[DFT (PBEsol)] Mn2Mg2S3Se (R3m) (remark: not the ground state): theoretical bandgap = 0.16 eV